Simulation summary

Task: estimate the r2SCAN+rVV10 result for BiSb3STe5 (Pm, #6).
Answer: direction-averaged hole mass mh (harmonic mean) 0.126 m0

Task: estimate the r2SCAN result for Mg2ZnAsClI2 (Pm, #6) (remark: doubtful).
Answer: direction-averaged hole mass mh (harmonic mean) 0.447 m0

Q: What does PBEsol give for Cu2ZnZrSe4 (I-4, #82)?
A: The direction-averaged hole mass mh (harmonic mean) is 0.616 m0, the G_Hill is 13.17 GPa, the E_VRH is 37.17 GPa, the C11 is 81.70 GPa and the C12 is 62.90 GPa.

Task: estimate the rVV10 result for Bi4Se3STe2 (Pm, #6).
Answer: direction-averaged hole mass mh (harmonic mean) 0.238 m0, largest normal-mode wavenumber at the simulation cell's Brillouin-zone center 199.6 1/cm and mixing enthalpy with respect to R-3m Bi2Se2Te and R-3m Bi2S2Te 0.662 meV per atom

Q: What does r2SCAN+D4 give for MgCdF4 (I4_1md, #109) (remark: doubtful)?
A: The direction-averaged hole mass mh (harmonic mean) is 2.450 m0.

Q: What does r2SCAN give for InAlPSb (Pm, #6) (remark: doubtful)?
A: The direction-averaged hole mass mh (harmonic mean) is 0.377 m0.

Q: What does PBEsol give for Sn7PbO12 (P1)?
A: The direction-averaged hole mass mh (harmonic mean) is 1.362 m0, the G_Hill is 45.00 GPa, the E_VRH is 116.2 GPa, the largest normal-mode wavenumber at the simulation cell's Brillouin-zone center is 614.4 1/cm, the mixing enthalpy with respect to P21/c Pb2O3 and P21/c Sn2O3 is 60.03 meV per atom and the isotropic Poisson ratio (VRH) is 0.291.

Task: estimate the r2SCAN+SOC result for In6Al2P5As3 (Cm, #8).
Answer: direction-averaged hole mass mh (harmonic mean) 0.186 m0

Task: estimate the LDA result for BiSbS2F2 (Pmn21).
Answer: direction-averaged hole mass mh (harmonic mean) 0.622 m0

Task: estimate the PBEsol result for Cs2TeCl4Br2 (I4/mmm, #139).
Answer: direction-averaged hole mass mh (harmonic mean) 1.460 m0, G_Hill 6.16 GPa, E_VRH 15.56 GPa, C11 19.77 GPa, C12 5.43 GPa and C13 7.85 GPa

Q: What does PBEsol give for RbKAuSb (P2_1/m, #11) (remark: doubtful)?
A: The direction-averaged hole mass mh (harmonic mean) is 1.535 m0.

Q: What does rSCAN give for ScInAl2N4 (P-4m2)?
A: The direction-averaged hole mass mh (harmonic mean) is 1.015 m0.

Task: estimate the rVV10 result for Ti2S4Br3Cl (P1, #1).
Answer: direction-averaged hole mass mh (harmonic mean) 1.555 m0, G_Hill 14.85 GPa, E_VRH 37.57 GPa and isotropic Poisson ratio (VRH) 0.265

Q: What does TASK give for K2PbSnAs2 (P3m1)?
A: The direction-averaged hole mass mh (harmonic mean) is 0.567 m0.

Q: What does r2SCAN give for K2LiBi (Cmcm, #63)?
A: The direction-averaged hole mass mh (harmonic mean) is 1.467 m0 and the largest normal-mode wavenumber at the simulation cell's Brillouin-zone center is 424.9 1/cm.

Task: estimate the PBEsol result for Cs3RbCu2P2 (Pm, #6).
Answer: direction-averaged hole mass mh (harmonic mean) 0.942 m0, G_Hill 7.14 GPa, E_VRH 19.18 GPa, isotropic Poisson ratio (VRH) 0.343 and speed of sound (longitudinal, polycrystalline) 2.557 km/s

Q: What does PBEsol give for BaZrAs2O8 (P-3, #147) (remark: doubtful)?
A: The direction-averaged hole mass mh (harmonic mean) is 2.131 m0.

Q: What does r2SCAN give for Al6NP5 (P3m1, #156)?
A: The direction-averaged hole mass mh (harmonic mean) is 0.428 m0.

Task: estimate the r2SCAN result for AgPN2 (I-42d, #122).
Answer: direction-averaged hole mass mh (harmonic mean) 1.282 m0

Q: What does LDA give for Na3LiH4S4 (P1, #1) (remark: doubtful)?
A: The direction-averaged hole mass mh (harmonic mean) is 1.594 m0.

Q: What does r2SCAN give for Ca2ZnO3 (P-3m1, #164)?
A: The direction-averaged hole mass mh (harmonic mean) is 0.929 m0.

Task: estimate the PBEsol+SOC result for LiNiBr4 (I-4, #82) (remark: not the ground state).
Answer: direction-averaged hole mass mh (harmonic mean) 1.364 m0, maximum local spin moment 1.529 μ_B and largest orbital moment magnitude on any atom 0.136 μ_B

Q: What does PBEsol give for Cs4Sr4P2BiAs (I4mm, #107) (remark: doubtful)?
A: The direction-averaged hole mass mh (harmonic mean) is 0.969 m0.

Q: What does PBEsol give for Rb2LaBiTe2S2 (P2/m)?
A: The direction-averaged hole mass mh (harmonic mean) is 0.947 m0, the G_Hill is 17.80 GPa, the E_VRH is 44.82 GPa, the largest normal-mode wavenumber at the simulation cell's Brillouin-zone center is 208.8 1/cm, the isotropic Poisson ratio (VRH) is 0.259 and the speed of sound (longitudinal, polycrystalline) is 3.288 km/s.